Crystal & Space group & Method & Net moment [μB/atom] \\
\hline
cubic W-Mn-Al compound WMn₂Al & Fm3̄m, cubic & PBE & 0.2 \\